Q: What does r2SCAN+U give for 9R-barium manganite?
A: The calculated least direct gap is 2.40 eV and the calculated band gap with spin-orbit coupling is 2.37 eV.

Q: What does r²SCAN give for double perovskite Ca2FeOsO6?
A: The bulk modulus is 178 GPa.

Q: What does rev-vdW-DF2 give for Ta2Te3 (space group C2/m)?
A: The net magnetic moment is 0.00 μB per atom.

Task: estimate the HSE result for Sc6MoO12 (space group R-3).
Answer: volume 11.2 Å³ per atom

Q: What does strained cells' levels (r2SCAN, without spin-orbit coupling) give for Al2SiTe (space group I-42d)?
A: The electrons' deformation potential is 2.3 eV.

Q: What does r2SCAN+rVV10 give for the (100) surface of CoSb3 (space group Im-3) (no spin)?
A: The work function is 4.72 eV.

Q: What does r²SCAN give for Ti4ZnO2 (space group Cmcm) (remark: the magnetic order is undecided)?
A: The largest atomic moment is 0.31 μB, the magnetisation is 0.00 T, the size of the spin polarisation at Fermi level is 0.00 % and the lead of parallel spins over the best other order is -5 meV per magnetic atom.

Task: estimate the r²SCAN result for ScAlCO (space group P63mc).
Answer: hole mass in the heaviest direction 3.86 mₑ, holes' distance to the next band at their edge 0.00 eV, holes' least distance to the next band, among the states near their edge 0.00 eV and distance from the holes' edge to the other spin's 0.00 eV

In the lab, InAs (F-43m) shows an electron mass of 0.022 m_e (cubic).
Task: estimate the HSE06 with spin-orbit coupling where it matters, over all directions result for indium(III) arsenide.
Answer: mean electron effective mass 0.03 electron masses

Q: What does HSE give for barium disilicate (space group Cmce)?
A: The calculated least direct gap is 5.90 eV and the calculated band gap with spin-orbit coupling is 5.90 eV.

Task: estimate the r2SCAN+rVV10, for one domain at 0 K result for Cd3MnTe4 (space group Pmm2).
Answer: size of the longitudinal piezoelectric coefficient d along c 0.3 pC/N

Task: estimate the r²SCAN result for Ti3C2N (space group Immm).
Answer: density 5.08 g/cm³, energy above competing phases -5 meV/atom, cohesive energy 7.01 eV/atom and states at Fermi level 0.25 per eV per atom

Task: estimate the r2SCAN+U result for SrBiFeTiO6 (space group R3).
Answer: volume 12.4 Å³ per atom

As measured, FeSO4 (Cmcm) has an ordered moment of 4.1 μB (orthorhombic, for Fe, 4.2 K).
Q: What does r2SCAN+U give for alpha-iron(II) sulfate?
A: The largest atomic moment is 3.46 μB, the magnetisation is 0.00 T and the lead of parallel spins over the best other order is -6 meV per magnetic atom.

Q: What does r2SCAN+rVV10 give for a (112) slab of Hf3SiO8 (space group I-42m)?
A: The surface energy is 1.90 J/m².

Task: estimate the r²SCAN result for β-pyrochlore CsW2O6.
Answer: formation energy -2.35 eV per atom

Q: What does r2SCAN+rVV10 give for Ta2CoSi2 (space group C2/m)?
A: The shear modulus is 131 GPa and the Young's modulus is 331 GPa.

Task: estimate the r2SCAN+rVV10 result for CaCd2ZnSe4 (space group I-4).
Answer: shear modulus 11 GPa and Young's modulus 31 GPa

Task: estimate the r2SCAN+U result for Fe2O(SO4)2 (space group Cmce).
Answer: density 3.31 g/cm³ and energy above competing phases 36 meV/atom

Task: estimate the r2SCANh result for HgZn2Se3 (space group Cc).
Answer: net magnetic moment 0.00 μB per atom

Task: estimate the HSE result for Tl2SiSe3 (space group P-1).
Answer: calculated least direct gap 2.41 eV

Task: estimate the r2SCAN+rVV10 result for CaZn4Te5 (space group I-4m2).
Answer: net magnetic moment 0.00 μB per atom

Task: estimate the r2SCAN+rVV10 result for AgAlSnS4 (space group I-4).
Answer: lattice thermal conductivity in its best direction at 300 K by the Boltzmann equation in r2SCAN 2.37 W/(m K)

Task: estimate the AMSET without the carriers' screening of phonons (r2SCAN's bands fitted to HSE06's, with spin-orbit coupling) result for Al2GeS (space group I-42d).
Answer: mobility of holes at 600 K by AMSET 20 cm²/(V s), peak power factor with holes at 600 K by AMSET 35.2 μW/(cm K²), Seebeck coefficient with 10¹⁹ holes per cm³ at 600 K by AMSET 517 μV/K, peak figure of merit with holes at 600 K for an assumed lattice 1.11, mobility of holes at 600 K by AMSET along the second-best axis 19 cm²/(V s) and rate at which polar phonons scatter holes in the pure crystal at 600 K 72.8 per ps